DFT results

| Compound | System | Method | Remark | Result |
|---|---|---|---|---|
| Cl at the Cu Σ11 (332) symmetric tilt GB with [1-10] tilt axis (fcc) | substituting for Cu 0.6 Å from the boundary plane, one solute atom per 1.20 nm² | r2SCAN | this method missed its lab check | segregation energy ΔE_seg from a bulk Cu substitutional site (negative if bound) -0.64 eV |
| S atom at the Cu/Ta2N coincidence interface with Cu(111) parallel to Ta-terminated trigonal Ta2N(0001) | substituting for Cu 3.2 Å from the interface plane, one solute atom per 0.72 nm², matched at 13:9 surface cells, rotated by 13.9°, Ta2N strained by -1.2% and -1.2% | r2SCAN | not checked against measurements; an idealized interface, with no sites tried inside the Ta2N | segregation energy ΔE_seg from a bulk Cu substitutional site (negative if bound) -0.23 eV |
| Re at the Cu(111)/β-Si3N4(0001) coincidence interface | substituting on the most compressed Cu site, one solute atom per 0.50 nm², matched at 9:1 surface cells, rotated by 0°, Si3N4 strained by -0.3% and -0.3% | r2SCAN | not checked against measurements; an idealized interface, with no sites tried inside the Si3N4 | segregation energy ΔE_seg from a bulk Cu substitutional site (negative if bound) 0.01 eV |
| interfacial S in the Cu(111)/Ta-TaN(0001) coincidence interface (Ta-terminated TaN, WC structure type) | substituting on the most compressed Cu site, one solute atom per 0.66 nm², matched at 4:3 surface cells, rotated by 30°, TaN strained by -0.6% and -0.6% | r2SCAN | not checked against measurements; an idealized interface, with no sites tried inside the TaN | segregation energy ΔE_seg from a bulk Cu substitutional site (negative if bound) 0.05 eV |
| Cu(111)/bcc Ta(110) CSL heterointerface containing Al | substituting for Cu 3.1 Å from the interface plane, one solute atom per 0.78 nm², matched at 14:10 surface cells, rotated by 10.2°, Ta strained by 3.1% and -2.7% | r2SCAN | not checked against measurements; an idealized interface, with no sites tried inside the Ta | segregation energy ΔE_seg from a bulk Cu substitutional site (negative if bound) -0.08 eV |
| silver at the coincidence-lattice interface of copper (111) with the titanium-terminated (111) face of TiN | one solute atom per 0.66 nm², matched at 4:3 surface cells, rotated by 30°, TiN strained by -2.4% and -2.4% | PBEsol | not checked against measurements; an idealized interface, with no sites tried inside the TiN | energy change on moving the solute from a substitutional site in bulk Cu to the most stable segregation site -0.04 eV |
| Au-segregated Cu(111)/Ru(0001) coincidence interface | substituting on the most open Cu site, one solute atom per 0.72 nm², matched at 13:12 surface cells, rotated by 16.1°, Ru strained by -2.7% and -2.7% | r2SCAN | not checked against measurements; an idealized interface, with no sites tried inside the Ru | segregation energy ΔE_seg from a bulk Cu substitutional site (negative if bound) 0.08 eV |